DFT results

Task: estimate the HSE06 result for Si on the Pd site (site 1 of 2) in α-Pd<sub>3</sub>Nb (6.67% Si).
Answer: electronic DOS in a window of about ±0.4 eV centered on the Fermi energy 0.424 states/eV per atom

Q: What does PBEsol give for Y on the Mn site (14-fold site) in Mn<sub>3</sub>N<sub>2</sub> (trimanganese dinitride) in No. 123 (1 in 24)?
A: The electronic DOS in a window of about ±0.4 eV centered on the Fermi energy is 0.635 states/eV per atom, the spin polarization around the Fermi energy is -4.23 %, the total spin magnetic moment of the cell is 2.537 Bohr magnetons and the max. atomic spin moment m<sub>s</sub> is 2.690 Bohr magnetons.

Q: What does BEEF-vdW give for Y2PtNi3Si4 in P-4m2?
A: The electronic DOS in a window of about ±0.4 eV centered on the Fermi energy is 0.473 states/eV per atom.

Q: What does SCAN+rVV10 give for Ga<sub>3</sub>Co<sub>2</sub>Sr in No. 63?
A: The electronic DOS in a window of about ±0.4 eV centered on the Fermi energy is 0.682 states/eV per atom.

Task: estimate the PBEsol+SOC result for vanadium on the Pd site in FeSi-type AlPd (12.5% V).
Answer: electronic DOS in a window of about ±0.4 eV centered on the Fermi energy 0.378 states/eV per atom, total spin magnetic moment of the cell 3.074 Bohr magnetons, max. atomic spin moment m<sub>s</sub> 2.189 Bohr magnetons and maximum absolute local orbital moment 0.014 Bohr magnetons

Q: What does rev-vdW-DF2 give for Si on the Ge site (site 1 of 3) in TiNi<sub>3</sub>Y<sub>2</sub>Ge<sub>4</sub> in No. 21 (1 in 12)?
A: The electronic DOS in a window of about ±0.4 eV centered on the Fermi energy is 0.512 states/eV per atom.

Task: estimate the PBEsol result for RhY<sub>3</sub> in No. 62.
Answer: electronic DOS in a window of about ±0.4 eV centered on the Fermi energy 1.081 states/eV per atom

Q: What does LDA give for GaTi<sub>4</sub>C<sub>3</sub> MAX phase?
A: The electronic DOS in a window of about ±0.4 eV centered on the Fermi energy is 0.258 states/eV per atom.

Task: estimate the HSE06 result for K on the Sr site in Mg<sub>4</sub>SrGe<sub>3</sub> in No. 123 (1 in 4).
Answer: electronic DOS in a window of about ±0.4 eV centered on the Fermi energy 0.143 states/eV per atom

Q: What does r2SCAN give for Zn<sub>2</sub>Ir<sub>4</sub>TiHf in No. 123 (remark: doubtful)?
A: The electronic DOS in a window of about ±0.4 eV centered on the Fermi energy is 0.180 states/eV per atom.

Q: What does HSE06 give for Na on the Zr site in Zr<sub>2</sub>Mg in No. 12 (1 in 24)?
A: The electronic DOS in a window of about ±0.4 eV centered on the Fermi energy is 0.496 states/eV per atom.

Task: estimate the HSE06 result for Pt on the Pd site (12-fold site) in AgPd<sub>5</sub>Si in No. 123 (1 in 20).
Answer: electronic DOS in a window of about ±0.4 eV centered on the Fermi energy 0.284 states/eV per atom

Task: estimate the PBEsol result for Ge<sub>7</sub>Si<sub>3</sub>C<sub>6</sub> in No. 8.
Answer: electronic DOS in a window of about ±0.4 eV centered on the Fermi energy 0.117 states/eV per atom

Task: estimate the rev-vdW-DF2 result for C substituting for N (site 4 of 4) in Ta3W4N7 in P-6m2 (4.76% C).
Answer: electronic DOS in a window of about ±0.4 eV centered on the Fermi energy 0.398 states/eV per atom

Q: What does WC give for Co<sub>3</sub>MoGe<sub>4</sub> in No. 146?
A: The electronic DOS in a window of about ±0.4 eV centered on the Fermi energy is 0.869 states/eV per atom, the spin polarization around the Fermi energy is -12.76 % and the max. atomic spin moment m<sub>s</sub> is 0.324 Bohr magnetons.

Task: estimate the HSE12s result for a neutral Hf vacancy (site 2 of 2) in CaScHf2N4 in Imma (32-atom cell).
Answer: electronic DOS in a window of about ±0.4 eV centered on the Fermi energy 0.019 states/eV per atom

Q: What does optB86b-vdW give for Lu on the Ag site in L12 InAg<sub>3</sub> (1 in 24) (remark: doubtful)?
A: The electronic DOS in a window of about ±0.4 eV centered on the Fermi energy is 0.334 states/eV per atom.

Q: What does MS-B86bl give for Nb on the Mo site in MoW<sub>2</sub>Ta<sub>3</sub> in No. 156 (1 in 6)?
A: The electronic DOS in a window of about ±0.4 eV centered on the Fermi energy is 0.767 states/eV per atom.

Q: What does PBEsol give for Cu<sub>2</sub>O (red copper oxide) in No. 96?
A: The electronic DOS in a window of about ±0.4 eV centered on the Fermi energy is 0.071 states/eV per atom.

Q: What does r2SCAN give for Nb substituting for Ru (site 1 of 2) in 9R-BaRuO3 in R-3m (1 in 6)?
A: The electronic DOS in a window of about ±0.4 eV centered on the Fermi energy is 0.514 states/eV per atom.

Task: estimate the r2SCAN+D3(BJ) result for Ge on the In site in Bi2Te3-type indium sesquitelluride (1 in 14).
Answer: electronic DOS in a window of about ±0.4 eV centered on the Fermi energy 0.306 states/eV per atom

Task: estimate the HSE06+D3(BJ) result for Br on the S site (site 4 of 4) in Pt<sub>3</sub>TaS<sub>4</sub>Se<sub>4</sub> in No. 156 (1 in 12).
Answer: electronic DOS in a window of about ±0.4 eV centered on the Fermi energy 0.155 states/eV per atom

Task: estimate the HSE06 result for S on the B site (9-fold site) in Ti<sub>3</sub>B<sub>4</sub> in No. 12 (1 in 20).
Answer: electronic DOS in a window of about ±0.4 eV centered on the Fermi energy 0.234 states/eV per atom

Q: What does HSE06 give for Fe substituting for Al (site 2 of 2) in Sc9Al3N2 in P-3m1 (1 in 6)?
A: The electronic DOS in a window of about ±0.4 eV centered on the Fermi energy is 0.485 states/eV per atom, the spin polarization around the Fermi energy is 27.20 %, the total spin magnetic moment of the cell is 0.659 Bohr magnetons and the max. atomic spin moment m<sub>s</sub> is 3.355 Bohr magnetons.

Q: What does OFR2 give for CdAl<sub>7</sub>In<sub>6</sub>Mg<sub>2</sub>Sr<sub>4</sub> in No. 38 (middle pair)?
A: The electronic DOS in a window of about ±0.4 eV centered on the Fermi energy is 0.274 states/eV per atom.

Task: estimate the MS-PBEl result for MoSi<sub>3</sub>C<sub>4</sub> in No. 25.
Answer: electronic DOS in a window of about ±0.4 eV centered on the Fermi energy 0.280 states/eV per atom

Q: What does r2SCAN give for IrSr in No. 62?
A: The electronic DOS in a window of about ±0.4 eV centered on the Fermi energy is 0.505 states/eV per atom.

Q: What does HSE06 give for a neutral W vacancy defect (6-fold site) in W<sub>3</sub>B<sub>2</sub> in No. 127 (30-atom cell)?
A: The electronic DOS in a window of about ±0.4 eV centered on the Fermi energy is 0.331 states/eV per atom.

Q: What does LDA give for V substituting for Zr in Y4ZrSi3 in P-31m (1 in 4)?
A: The electronic DOS in a window of about ±0.4 eV centered on the Fermi energy is 0.782 states/eV per atom, the spin polarization around the Fermi energy is -3.63 %, the total spin magnetic moment of the cell is 1.218 Bohr magnetons and the max. atomic spin moment m<sub>s</sub> is 1.305 Bohr magnetons.

Q: What does PBEsol give for a neutral Al vacancy defect (site 2 of 3) in Al<sub>4</sub>InZn<sub>3</sub>Sr<sub>2</sub> in No. 115 (30-atom cell)?
A: The electronic DOS in a window of about ±0.4 eV centered on the Fermi energy is 0.380 states/eV per atom.

Task: estimate the PBEsol result for substitutional Fe in Au (gold) in No. 229 (1 in 32).
Answer: electronic DOS in a window of about ±0.4 eV centered on the Fermi energy 0.347 states/eV per atom, spin polarization around the Fermi energy -19.60 % and max. atomic spin moment m<sub>s</sub> 3.147 Bohr magnetons

Q: What does WC give for Sn<sub>2</sub>GeSi in No. 187?
A: The electronic DOS in a window of about ±0.4 eV centered on the Fermi energy is 0.068 states/eV per atom.